Task: estimate the r2SCAN+rVV10 result for Br12Ca3Cs4Rb (space group Im-3m).
Answer: g(EF) 0.77 per eV per atom

Task: estimate the DFT-r2SCAN result for Y4Sc3 (space group R-3).
Answer: g(EF) 1.26 per eV per atom

Task: estimate the DFT-r2SCAN result for Zr2MnGe2 (space group C2/m).
Answer: g(EF) 0.48 per eV per atom

Q: What does DFT-r2SCAN give for C2La2W (space group P4_2/mnm)?
A: The g(EF) is 0.60 per eV per atom.

Q: What does DFT-r2SCAN give for Ho4InIr (space group F-43m)?
A: The g(EF) is 0.59 per eV per atom.

Q: What does DFT-r2SCAN give for LaNiY2 (space group Cmcm)?
A: The g(EF) is 0.95 per eV per atom.

Task: estimate the r2SCAN+rVV10 result for As2BaRb2Tl (space group Pmc2_1).
Answer: g(EF) 0.27 per eV per atom

Task: estimate the DFT-r2SCAN result for Ag3Cl12KLi4 (space group Im-3).
Answer: g(EF) 0.74 per eV per atom

Q: What does DFT-r2SCAN give for Nb4Ru5Sc (space group P4/mmm)?
A: The g(EF) is 0.92 per eV per atom.

Q: What does DFT-r2SCAN give for La2MnPt3Ga4 (space group P-4m2)?
A: The g(EF) is 0.62 per eV per atom.

Task: estimate the r2SCAN+rVV10 result for Ba3Bi3Ge2 (space group C2/m).
Answer: g(EF) 0.40 per eV per atom

Task: estimate the DFT-r2SCAN result for Y3Ga3Si (space group Imm2).
Answer: g(EF) 0.44 per eV per atom

Task: estimate the DFT-r2SCAN result for BaSiZn (space group Pmmm).
Answer: g(EF) 0.37 per eV per atom

Task: estimate the DFT-r2SCAN result for AuHLa (space group P4/nmm).
Answer: g(EF) 0.50 per eV per atom

Q: What does r2SCAN+rVV10 give for Bi5O9Sr (space group P1)?
A: The g(EF) is 0.044 per eV per atom.

Task: estimate the r2SCAN+rVV10 result for Nb7Te12 (space group C2/m).
Answer: g(EF) 0.53 per eV per atom

Task: estimate the r2SCAN+rVV10 result for As2Ba8P3 (space group Cmmm).
Answer: g(EF) 0.19 per eV per atom

Task: estimate the DFT-r2SCAN result for AuP3Pr2 (space group Pnma).
Answer: g(EF) 0.092 per eV per atom

Q: What does DFT-r2SCAN give for AuCa3Zn (space group C2/m)?
A: The g(EF) is 0.68 per eV per atom.

Task: estimate the DFT-r2SCAN result for B2InRh5Zr2 (space group P4/mbm).
Answer: g(EF) 0.41 per eV per atom

Task: estimate the DFT-r2SCAN result for As3La2Ni4Sn (space group P-4m2).
Answer: g(EF) 0.55 per eV per atom

Q: What does DFT-r2SCAN give for BiPt5Si (space group P4/mmm)?
A: The g(EF) is 0.50 per eV per atom.

Q: What does DFT-r2SCAN give for Fe4SiY (space group Cmmm)?
A: The g(EF) is 0.50 per eV per atom.

Task: estimate the DFT-r2SCAN result for CuIrY (space group Imma).
Answer: g(EF) 0.47 per eV per atom